Simulation summary

formula	space group	case	theory	remark	result	measured
Ni6BSn2	Fm-3m	(111) surface, 13.0 Å film	MACE-MPA-0 (machine-learned potential)	-	E_surf 1.3 J m⁻²	-
La3CrAl3Ge2(10-10) slab	P-62m, No. 189	12.4 Å film	r²SCAN	-	net magnetization 0.4 μ_B/atom	-
Ge6TeSe5(010) slab	Cm, No. 8	5.9 Å film	GGA-PBEsol	-	E_vac − E_CBM 4.1 eV	-
MgPdF4	Cmmm	(010) surface, 10.0 Å film	r²SCAN	-	density of states N(E) averaged over approximately EF ± 0.2 eV 0.680 states/eV per atom	-
MoPd5	Cmmm	neutral Pd vacancy (site 2 of 3), 36-atom cell	r²SCAN+D3(BJ)-ATM	-	density of states N(E) averaged over approximately EF ± 0.4 eV 0.871 states/eV per atom	-
YPtAg2	I4/mmm, No. 139	neutral platinum-on-yttrium antisite defect, 36-atom cell, from the pure elements	MS1	doubtful: it includes the strain energy of another functional's geometry	ΔEf 3.5 eV	-
Zr2Pd3Te10	P-1, No. 2	neutral missing zirconium atom, 30-atom cell, from the pure elements	rVV10	-	ΔEf 3.2 eV	-
CeNi2P2	I4/mmm, No. 139	neutral nickel-on-phosphorus antisite defect, 25-atom cell, from the pure elements	HSE	doubtful: it includes the strain energy of another functional's geometry	ΔEf 1.8 eV	-
Ag3Al5	P4/mmm	(110) surface, 8.1 Å film	EAM (force field)	-	E_surf 1.0 J m⁻²	-
In2GaSe3	C2/m	-	r²SCAN+D3(BJ)-ATM	-	calculated largest energy gap near the Fermi level 1.346 eV; calculated energy separation between the highest filled and lowest empty states 1.346 eV	-
HfFe4Ge6	I-42m	-	HSE	-	electron effective mass 0.93 m_e	-
UAs	Pm-3m	(110) surface, 7.3 Å film	r²SCAN	doubtful: it includes the strain energy of another functional's geometry	E_surf 0.9 J m⁻²	-
Zr4PtGa3	Pmm2	Pd substituting for Pt, 1 in 4	r²SCAN	-	substitution energy 1.1 eV	-
NaAg3HfS4	P-43m, No. 215	neutral silver-on-sulfur antisite defect, 36-atom cell	AM05	-	net magnetic moment of the simulation cell (spin only) 1 μ_B; maximum spin magnetic moment on a single atom 0.242 μ_B	-
Fe5B2Ga	I4/mcm, No. 140	-	GGA-PBEsol	-	net magnetization 1.1 μ_B/atom	-
CuPtSb	F-43m	-	PET-OMAD-S (machine-learned potential)	-	lowest zone-center optical phonon frequency (negative if imaginary) 137.3 cm^-1	-
SrPdAgGe2	I-4m2, No. 119	substitutional gallium on the germanium site, 1 in 10	HSE	-	density of states N(E) averaged over approximately EF ± 0.4 eV 0.369 states/eV per atom	-
Fe3Co4Ge2	P-3m1	Ga substituting for Ge, 1 in 8	PBEsol+DMFT	-	highest long-lived on-site d-electron moment in the paramagnetic (PM) phase 2.551 μ_B; largest equal-time local magnetic moment of any d shell 2.747 μ_B	-
monoclinic HfO2	P21/c	-	HSE	-	calculated largest energy gap near the Fermi level 5.720 eV; calculated energy separation between the highest filled and lowest empty states 5.720 eV	band gap = 6.0 eV (monoclinic, approximate)
SrCaMgAsSb	Cmc21, No. 36	-	LDA	-	calculated band-gap energy 1.0 eV	-
Cu2HgIn2S5(010) slab	Cm, No. 8	7.9 Å film	TM	-	E_vac − E_CBM 4.4 eV	-
CdI2-type SiS2	P-3m1	Fe substituting for Si, 1 in 9	PET-OMat-S+D3(BJ) (machine-learned potential)	-	substitution energy 0.8 eV	-
WAl4	P1, No. 1	substitutional iron on the aluminum site (site 5 of 7), 1 in 24	r²SCAN	-	unit-cell edge length a 5.171 angstrom; b lattice parameter 5.228 angstrom; unit cell dimension c 9.163 angstrom; average distance from the impurity site to the 13 nearest atoms 2.849 angstrom; lattice volume change on a per-atom basis -1.188 %	-
W8Cr	I4/mmm, No. 139	neutral missing tungsten atom (14-fold site), 27-atom cell	GGA-PBEsol	-	density of states N(E) averaged over approximately EF ± 0.4 eV 0.586 states/eV per atom	-
Ti3CoPd2(101) slab	P4/mmm, No. 123	10.8 Å film	SOGGA	-	net magnetization 0.0 μ_B/atom	-
Sc7SnGeTe2	Cm, No. 8	-	PET-OMat-S (machine-learned potential)	-	volume 23 A^3/atom	-
Hf2In5(100) slab	P4/mbm, No. 127	15.3 Å film	WC	doubtful: it includes the strain energy of another functional's geometry	E_surf 1.3 J m⁻²	-
Ba4Mg2AsO5	P1, No. 1	middle pair	GGA-PBEsol	doubtful	pair binding energy (negative = bound) -2.244 eV	-
Sr3Rh8B6	Fmmm, No. 69	substitutional carbon on the boron site (5-fold site), 1 in 12	GGA-PBEsol	-	density of states N(E) averaged over approximately EF ± 0.4 eV 0.261 states/eV per atom	-
ScHfRhZn	P4mm, No. 99	substitutional lithium on the zinc site, 1 in 8	GGA-PBEsol	-	density of states N(E) averaged over approximately EF ± 0.4 eV 0.723 states/eV per atom	-
Nb6MoSn	Pm-3, No. 200	-	HSEsol	-	density of states N(E) averaged over approximately EF ± 0.4 eV 0.557 states/eV per atom	-
Ta2MoO6	P42/mnm	-	GGA-PBEsol	-	modulus of rigidity (Hill average) 112.7 GPa; E_VRH 295.0 GPa; elastic stiffness c11 345.1 GPa; elastic stiffness c12 264.4 GPa; elastic stiffness c13 167.3 GPa; elastic stiffness c33 428.1 GPa	-